Computed values

Task: estimate the DFT-r2SCAN result for a (10-10)-oriented NTiZr2 surface (P6_3/mmc) (slab: large).
Answer: energy of adsorption of CO (r²SCAN meta-GGA) -3.658 eV

Q: What does DFT-r2SCAN give for a (201)-oriented C4HfTi3 surface (Cmmm)?
A: The energy of adsorption of CO (r²SCAN meta-GGA) is -1.55 eV.